Computed values

DFT (PBE) run on ordered Cd0.5Hg0.5Se0.5Te0.5 (P3m1, No. 156) finished: a-axis lattice constant = 4.545 Å, cell length c = 7.444 Å, crystallographic density D_x = 6.479 g/cm3, mean distance to the closest neighbouring atom = 2.750 Å
DFT (PBEsol) run on ordered PtNiGe0.75Si1.25 (Pm, No. 6) finished: a-axis lattice constant = 5.396 Å, unit-cell parameter b = 3.499 Å, cell length c = 11.77 Å, crystallographic density D_x = 10.27 g/cm3, mean distance to the closest neighbouring atom = 2.348 Å, interaxial angle β in the conventional cell = 90.51 degrees
DFT (PBE) run on Li4CoF7 (F-43m) (remark: doubtful) finished: a-axis lattice constant = 8.365 Å, mean distance to the closest neighbouring atom = 1.855 Å
DFT (PBE) run on cubic perovskite yttrium monoaluminate, at 10 GPa finished: a-axis lattice constant = 3.657 Å, crystallographic density D_x = 5.562 g/cm3, mean distance to the closest neighbouring atom = 1.980 Å, minimum first-shell distance around O = 1.829 Å, longest O bond length in the first coordination shell = 1.829 Å, volume strain ε_V = -4.414 %; vs expt.: YAlO3 (orthorhombic perovskite, Pnma) at ambient pressure: density 5.35 g/cm³
rev-vdW-DF2 run on Ge4SSe2Te (Pm), +1% biaxial strain in the (001) plane finished: a-axis lattice constant = 4.495 Å, unit-cell parameter b = 3.958 Å, cell length c = 11.02 Å, crystallographic density D_x = 5.152 g/cm3, mean distance to the closest neighbouring atom = 2.561 Å, minimum first-shell distance around Ge = 2.410 Å
DFT (PBE) run on ordered BaPd2P0.5As1.5 (P4mm, No. 99) finished: a-axis lattice constant = 4.376 Å, cell length c = 11.69 Å, crystallographic density D_x = 7.091 g/cm3, mean distance to the closest neighbouring atom = 2.710 Å
DFT (PBEsol) run on NbSeI2, 2D sheet finished: a-axis lattice constant = 5.046 Å, unit-cell parameter b = 7.479 Å, mean distance to the closest neighbouring atom = 2.557 Å, out-of-plane distance between the outermost atoms = 4.473 Å, minimum first-shell distance around Se = 2.298 Å, longest Se bond length in the first coordination shell = 2.298 Å
PBE+U run on Na2V9O19 (C2/m, No. 12) finished: a-axis lattice constant = 12.36 Å, unit-cell parameter b = 3.821 Å, cell length c = 15.40 Å, interaxial angle β in the conventional cell = 103.9 degrees